Calculated properties

[SevenNet-l3i5+D3(BJ) (machine-learned potential)] BaPdI₄O₁₂ (space group P1, triclinic), neutral V_O (site 9 of 12), 36 atoms per supercell, pure elements as reference: formation energy = 1.52 eV
[DFT-PBEsol] CsVN2 (space group Fd-3m): electron effective mass = 0.21 electron masses
[DFT-HSE06] (110) SrScCuSSe₂ surface (space group Cmcm, orthorhombic), 11.2 Å thick film: ionization energy = 5.26 eV
[DFT-HSE06] (100) LiFeCl₄ surface (space group I4̄, tetragonal), 11.1 Å thick film: largest spin moment on one atom = 3.864 μB
[DFT-HSE06] Ba2SbAs3P2 (space group P1): formation energy = -0.70 eV per atom
[DFT-PBEsol] Pd₅Sn (space group Cmme, orthorhombic): density of states within about 0.4 eV of the Fermi level = 0.809 states/eV per atom, shear modulus (Hill average) = 51.97 GPa, Young's modulus (Hill average) = 142.8 GPa, Poisson's ratio (Hill average) = 0.373, longitudinal speed of sound in a polycrystal = 4.673 km/s, transverse speed of sound in a polycrystal = 2.100 km/s
[HSEsol] (112̄0) LaNiGa surface (space group P6₃/mmc, hexagonal), 8.5 Å thick film (remark: doubtful: it includes the strain energy of another functional's geometry): surface energy = 1.24 J/m²
[DFT-r2SCAN] Sr₂SnO₄ (strontium orthostannate) (space group Cmce, orthorhombic): volume = 14.9 Å³ per atom
[DFT-HSE06] (010) HfNb₂MoC₄ surface (space group C2/m, monoclinic), 7.9 Å thick film: density of states within about 0.2 eV of the Fermi level = 0.335 states/eV per atom
[DFT (LDA)] LaPtCu₄ (space group F4̄3m, cubic): density of states within about 0.4 eV of the Fermi level = 0.460 states/eV per atom
[DFT-PBEsol] Cu₂CoSiO₅ (space group C2/m, monoclinic), Cr_Co, substitution level 1/4 (remark: doubtful: the moment doesn't fit the electron count, so bands are partly filled on this k-mesh): density of states within about 0.4 eV of the Fermi level = 0.518 states/eV per atom, spin polarisation near the Fermi level = -35.61 %, net spin moment of the cell = 14.67 μB, largest spin moment on one atom = 2.533 μB
[GAM] Cu₂CdGeSTe₃ (space group Cm, monoclinic), I_Te (site 1 of 2), substitution level 1/12 (remark: doubtful: it includes the strain energy of another functional's geometry): substitution energy = 0.05 eV
[MACE-MPA-0 (machine-learned potential)] TiPt7 (space group I4/mmm): shear modulus (Hill average) = 82.50 GPa, Young's modulus (Hill average) = 222.9 GPa, elastic constant C11 = 333.8 GPa, elastic constant C12 = 215.7 GPa, elastic constant C13 = 204.4 GPa, elastic constant C33 = 330.3 GPa
[MACE-MPA-0 (machine-learned potential)] TiMoCo₆ (space group Pmm2, orthorhombic), neutral Co_Ti, 32 atoms per supercell, pure elements as reference: formation energy = 1.30 eV
[optB88-vdW] Cd₂Hg₂ZnS₅ (space group Cm, monoclinic) (remark: doubtful: it includes the strain energy of another functional's geometry): formation energy = -0.58 eV per atom
[DFT-r2SCAN] (010) Rb₄Au₂O surface (space group C2/m, monoclinic), 6.5 Å thick film: surface energy = 0.19 J/m²
[DFT-HSE06] (010) Ba₃SiI₂ surface (space group Fddd, orthorhombic), 6.9 Å thick film: calculated band gap = 0.92 eV
[DFT-PBEsol] Mg₃Y₃PdCuAl (space group P3, trigonal), neutral Pd_Y, 27-atom simulation cell: density of states within about 0.4 eV of the Fermi level = 0.701 states/eV per atom
[DFT-r2SCAN] Rh2PdAl3 (space group P4/mmm), Au substituting for Pd, 1 in 4: density of states within about 0.4 eV of the Fermi level = 0.297 states/eV per atom
[DFT (LDA)] (101) Mg₂Y₃Sc surface (space group P4/mmm, tetragonal), 3.5 Å thick film: calculated band gap = 0.00 eV
[PET-OMat-S (machine-learned potential)] stibnite Sb2S3 (space group Pnma), Ge substituting for S (2-fold site), 1 in 24 (remark: doubtful: it includes the strain energy of another functional's geometry): substitution energy = 1.36 eV
[v2-sregTM] (110) TiIrO₄ surface (space group I4₁md, tetragonal), 6.9 Å thick film: work function = 6.48 eV
[DFT-r2SCAN] (001) Ca₃InGa surface (space group Cmcm, orthorhombic), 7.9 Å thick film: surface energy = 0.67 J/m²
[AM05] Cu2Al5, (101) film, about 8 Å thick, with Co for the outermost Cu: magnetic moment = 0.08 μB per atom